First-principles data

| formula | symmetry | theory | magnetic moment [μB/atom] |
|---|---|---|---|
| MnVO3(AsO4) | P1 | r2SCAN+U | 0.00 |